Computed values

At the r2SCAN meta-GGA level, an ordered alloy with Sb substituting for 1 of 16 W atoms in W (space group Im-3m, no. 229) (W15Sb (Pm-3m), neutral cell, [100] uniaxial tension with lateral and shear stresses relaxed) shows a strain energy at 15% tensile strain of 240.4 meV per atom and a strain energy at 17.5% tensile strain of 296.4 meV per atom.
According to r2SCAN+rVV10, H2 adsorbed on NH2/NH3-terminated GaN(0001), 3 NH2 and 1 NH3 per 4 top Ga atoms (molecular adsorbate, areal density 0.95 nm⁻²) (remark: the slab has an unscreened polarization field) has an energy cost of deforming the surface to its adsorbed geometry of 0.00 eV, an energy cost of distorting the adsorbate from its free geometry to its adsorbed geometry of 0.00 eV, an E_int between the deformed adsorbate and surface of -0.05 eV, a nonlocal dispersion component of E_ads of -0.03 eV, a zero-point energy change upon adsorption (ΔZPE) of 0.05 eV and an ω_max of the adsorbate (harmonic) of 4368 1/cm.
At the HSE06 hybrid DFT level, a rhodium-for-magnesium substitution in rock-salt MgO (energetically preferred configuration in each charge state) (remark: the supercell may bias an open shell's anisotropy; not checked against measurements) shows a formation energy relative to the unstrained crystal at -1.5% hydrostatic volume strain, defect charge 0 of 59 meV, a formation energy relative to the unstrained crystal at +1.5% hydrostatic volume strain, defect charge 0 of -56 meV, a formation energy relative to the unstrained crystal at -2% biaxial strain in the (001) plane, most stable orientation, defect charge 0 of -45 meV, a formation energy relative to the unstrained crystal at +2% biaxial strain in the (001) plane, most stable orientation, defect charge 0 of -176 meV, a strain-induced shift in formation energy for the lowest-energy defect orientation, uniaxial stress along [110], -1% strain, q = 0 of -15 meV and a strain-induced shift in formation energy for the lowest-energy defect orientation, uniaxial stress along [110], +1% strain, q = 0 of -46 meV.
According to collision-limit rate theory on PW6B95-D3(BJ)//ωB97X-D3(BJ), WOF4 + AlI3 → WOF3I + AlFI2 (gas-phase ligand exchange) (remark: not checked against measurements; no saddle was found, and the real rate may be far lower) has a common logarithm of an upper bound on the second-order rate coefficient in cm³ molecule⁻¹ s⁻¹ at 100 °C in the infinite-pressure limit of -9.8, a common logarithm of an upper bound on the second-order rate coefficient in cm³ molecule⁻¹ s⁻¹ at 200 °C in the infinite-pressure limit of -9.8, a common logarithm of an upper bound on the second-order rate coefficient in cm³ molecule⁻¹ s⁻¹ at 300 °C in the infinite-pressure limit of -9.7 and a common logarithm of an upper bound on the second-order rate coefficient in cm³ molecule⁻¹ s⁻¹ at 400 °C in the infinite-pressure limit of -9.7.
According to HSE06 hybrid DFT, a defect pair of a carbon-for-silicon substitution and a sulfur-for-oxygen substitution in α-quartz SiO2 (space group P3_221, no. 154) (charge +1, spin 1/2, about C1 symmetry, nucleus: S with 1 Si at 2.09 Å, part of the defect and with the most spin) (remark: the isotropic part lacks core polarization) has a ³³S A-tensor eigenvalue with the smallest absolute value of -75.1 MHz, a sulfur-33 hyperfine interaction principal value of second-largest magnitude of -75.9 MHz and a ³³S A-tensor eigenvalue with the largest absolute value of 175 MHz.
According to DFT-LDA, Hf0.5Zr0.5O2, polar orthorhombic phase (Pca21) ((101) epitaxial film, biaxial strain of -3%, alloy modelled by one Hf16Zr16O64 SQS, spatially uniform switching where the spacer layers turn polar and the polar layers turn into spacers) (remark: not checked against measurements) has a Ps along c (ΔP/2) of 63.0 μC cm⁻².
According to r2SCAN with half a core hole, the O atom (of those within 4 Å) whose 1s level changes most at an O vacancy (charge +2) in non-crystalline In–Ga–Zn oxide with [In]:[Ga]:[Zn] = 2:1:3 (remark: such values missed their lab check; a learned potential made the glass; some sites include a lasting rearrangement of the glass) has an O K-edge onset shift relative to the same atom without the defect, averaged over the 3 sites bonded to 3 In and 1 Zn of -0.26 eV, an average defect-induced shift in the absorption onset of the O K edge, same atom with and without the defect, for the 5 absorbing sites bonded to 1 In, 1 Ga and 2 Zn of -0.24 eV, an O K-edge onset shift relative to the same atom without the defect, averaged over the 7 sites bonded to 1 In and 3 Zn of -0.25 eV, a shift of the intensity-weighted mean energy of the oxygen K-edge absorption from the same atom's defect-free value, averaged across 30 sites of -0.10 eV, a defect-induced shift of the O K-edge XAS centroid for the same atom (lowest of 30 sites) of -0.64 eV and an O K-edge absorption centroid shift relative to the same atom without the defect, maximum over 30 sites of 0.49 eV.
At the HSE06 hybrid DFT level, Ag on In's site in InAlP2 (space group P-4m2) shows a zero-phonon line for electron capture in charge state -1 of 1.25 eV, a lattice relaxation energy for electron capture by the -1 charge state of 0.17 eV, an average phonon energy for electron capture in charge state -1 of 37 meV, a lower limit of the Huang-Rhys parameter for electron capture at q = -1 of 4.6, a classical barrier for electron capture by multiphonon emission at a center of charge -1 of 1.74 eV and a PL band maximum ħω_max for radiative capture of a CBM electron in charge state -1 of 1.09 eV.
According to r2SCAN meta-GGA, interstitial carbon diffusion in intermetallic PtAl2 (space group Fm-3m, no. 225) (in its stable configuration C displaces Pt and occupies its site, at the highest-energy transition state for 3D diffusion, C coordinated by 2 Al and 2 Pt) (remark: rough, from a coarse k-mesh) has a relaxation volume of 8.6 Å3.
At the harmonic transition-state theory on optB88-vdW//rev-vdW-DF2 level, the reaction SiCl* → Cl* + Si* on Ni-terminated δ-Ni2Si(100) (axes b < a < c) precovered with 3.8 SiCl per nm² (slab cell with a surface area of 1.05 nm²) (remark: the same calculation in rev-vdW-DF2 missed its lab check on clean surfaces' barriers) shows a base-10 logarithm of the forward reaction rate constant in s⁻¹ at 200 °C of 5.8, a base-10 logarithm of the forward reaction rate constant in s⁻¹ at 300 °C of 7.0, a base-10 logarithm of the forward reaction rate constant in s⁻¹ at 400 °C of 7.8 and a log10 of the reverse rate constant in s⁻¹ at 300 °C, per site at unit coverages of 8.6.
According to r2SCAN meta-GGA, a Zn atom (bonded to 4 O; 3.31 Å from the defect) at an O vacancy (charge 0; the missing O was bonded to 1 In and 3 Zn; nearest metals Zn at 1.7 Å, Zn at 1.8 Å, In at 2.2 Å, Zn at 2.7 Å and In at 3.0 Å) in amorphous indium zinc oxide with an atomic In:Zn ratio of 1:2 (remark: not checked against measurements; a learned potential made the glass; it may ionize in a larger cell; includes a lasting rearrangement of the glass; with the core hole its sign may differ) has an initial-state chemical shift of the Zn 1s binding energy from its mean in the defect-free film of -0.11 eV and an initial-state zinc 1s core-electron binding energy minus that of the same atom without the defect of -0.18 eV.
According to ωB97X-D3(BJ), the transition state of the gas-phase abstraction Co(tmeda)Cl2 + OH → Co(CH3N(CH3)CH2CHN(CH3)CH3)Cl2 + H2O (triplet path; tmeda: tetramethylethylenediamine) (remark: spin-contaminated) has a breaking C–H bond length of 1.21 Å, a C–H Mayer BO (bond being broken) of 0.64, a r(O–H) for the bond being formed of 1.33 Å and a Mayer bond order of the incipient O···H bond of 0.41.